{"formula": "gas-phase dissociative ionization e⁻ + HfBr(NMe2) → HfBr⁺ + NMe2 + 2 e⁻", "xc": "PBE0-D3(BJ)//ωB97X-D3(BJ)", "remark": "not checked against measurements; the spin-orbit correction may lower a closed shell slightly too much", "thermochemical reaction threshold ΔE(0 K) [eV]": 10.93}
{"formula": "Cl⁻ + Sn(NH2)2⁺ ion-pair channel of gas-phase SnCl(NH2)2 under electron impact", "xc": "CCSD(T)//ωB97X-D3(BJ)", "remark": "not checked against measurements", "thermochemical reaction threshold ΔE(0 K) [eV]": 7.01}
{"formula": "gas-phase reaction e + MoFCl4 → MoCl4 + F⁺ + 2e", "xc": "CCSD(T)//ωB97X-D3(BJ)", "remark": "not checked against measurements; some of this molecule's thresholds have a large triples correction", "thermochemical reaction threshold ΔE(0 K) [eV]": 20.65}
{"formula": "the gas-phase dissociative ionization e⁻ + SnBr3 → SnBr2⁺ + Br + 2 e⁻", "xc": "B2GP-PLYP-D3(BJ)//ωB97X-D3(BJ)", "remark": "not checked against measurements", "thermochemical reaction threshold ΔE(0 K) [eV]": 10.87}
{"formula": "gas-phase dissociative ionization e⁻ + Cu(hfac) → Cu + hfac⁺ (rearranged) + 2 e⁻", "case": "hfac: hexafluoroacetylacetonato", "xc": "ωB97M-V//ωB97X-D3(BJ)", "remark": "not checked against measurements", "thermochemical reaction threshold ΔE(0 K) [eV]": 13.75}
{"formula": "reaction Ti(NH2)2(g) + e⁻ → Ti(NH2)⁺(g) + NH2(g) + 2e⁻", "xc": "ωB97M-V//ωB97X-D3(BJ)", "remark": "not checked against measurements", "thermochemical reaction threshold ΔE(0 K) [eV]": 10.19}
{"formula": "gas-phase reaction e + MoF → F⁺ + Mo + 2e", "xc": "CCSD(T)//ωB97X-D3(BJ)", "remark": "not checked against measurements", "thermochemical reaction threshold ΔE(0 K) [eV]": 22.09}
{"formula": "P⁺ production in the gas phase through e⁻ + PN → P⁺ + N + 2e⁻", "case": "parent molecule: phosphorus mononitride", "xc": "CCSD(T)//ωB97X-D3(BJ)", "remark": "not checked against measurements", "thermochemical reaction threshold ΔE(0 K) [eV]": 16.56}